First-principles data

Q: What does HSE06 hybrid DFT give for a rhodium dopant on an aluminum site in GaAl3P4 in P-43m (chemically ordered alloy)?
A: The nearest-neighbour Rh–P distance, charge state -2 is 2.33 Å and the off-centre displacement of the Rh atom at charge -2 is 0.16 Å.

Q: What does r2SCAN ΔSCF give for Sc on Si's site next to interstitial H in 4H-SiC in P63mc (4H polytype, charge 0, on the Si site with 4 C at 1.88 to 1.89 Å, atom: C with 1 H at 1.08 Å, 3 Si at 1.90 to 1.91 Å and 1 Sc at 2.16 Å, 1.1 Å from the defect) (remark: such values missed their lab check; it made C-H's shift too negative)?
A: The C 1s core-level shift relative to the same site in the perfect crystal is 0.59 eV and the C 1s BE shift referenced to the mean over C sites in the pristine host is 0.57 eV.

Task: estimate the PBEsol ΔSCF on HSE06 geometries result for an O atom (bonded to 1 Ga at 1.97 Å, 2 Zn at 1.99 to 2.04 Å and 1 In at 2.36 Å; 2.9 Å from the defect's centre; 3.3 Å into the amorphous InGaZnO4 from the interface) at Cu on Ga's site with added H (charge -1; 3.7 Å into the amorphous InGaZnO4 from the interface) in a stack of SiO2 on InGaZnO4 (both amorphous, model 2) (remark: atoms' shifts narrowly missed their lab check; one small model of the interface; includes a wider rearrangement of the stack; a lower structure may be missing).
Answer: O 1s core-level shift with respect to the mean binding energy in the interior of a-InGaZnO4 without the defect -0.13 eV, initial-state part of ΔEB(O 1s) w.r.t. the mean EB of interior sites in amorphous InGaZnO4 with the defect absent -0.01 eV and final-state term in ΔEB(O 1s), taking the interior mean of the defect-free amorphous InGaZnO4 as zero -0.12 eV

Task: estimate the ωB97M-V//ωB97X-D3(BJ) result for the silyl-transfer reaction GeH4 + SiH2Cl2 → GeH3SiHCl2 + H2 in the gas phase.
Answer: transmission coefficient κ (Eckart tunneling, highest TS, 100 °C) 4, transmission coefficient κ (Eckart tunneling, highest TS, 200 °C) 2.2, transmission coefficient κ (Eckart tunneling, highest TS, 300 °C) 1.6 and transmission coefficient κ (Eckart tunneling, highest TS, 400 °C) 1.4

Task: estimate the binary-encounter-Bethe (BEB) theory on G0W0 levels//ωB97X-D3(BJ) result for gaseous Al(allyl)3 (name: tris(allyl)aluminium) (remark: this method missed its lab check).
Answer: peak electron-impact TICS 28.1 Å²

Q: What does r2SCAN meta-GGA give for Mg on Hf's site next to N on O's site in HfZrO4 in Pc (polar orthorhombic phase, Hf and Zr in alternate (001) planes, charge +3, at a 3-fold site of O, C1 symmetry, local vibrational mode: the 3rd highest of 3)?
A: The fraction of the mode's kinetic energy on one O atom 1.26 Å from the defect N atom is 0.43, the fraction of the mode's kinetic energy on one O atom 1.27 Å from the defect N atom is 0.40 and the fraction of the mode's kinetic energy localized on the defect's N atom is 0.16.

Task: estimate the PBEsol on rescaled r2SCAN geometries result for diffusion of interstitial phosphorus in WSi2 in I4/mmm (along the migration path, P displaces a host Si atom and occupies its site) (remark: not checked against measurements; reaching this path from the most stable site may cost more).
Answer: migration energy Em along [001] excluding zero-point energy 1.08 eV and ZPE-corrected migration barrier in the [001] direction (ZPE from r2SCAN) 1.05 eV

Task: estimate the r2SCAN meta-GGA result for Te on S's site in zinc-blende ZnS in F-43m.
Answer: nearest-neighbour Te–Zn distance, charge state +1 2.56 Å and off-centre displacement of the Te atom at charge +1 0.01 Å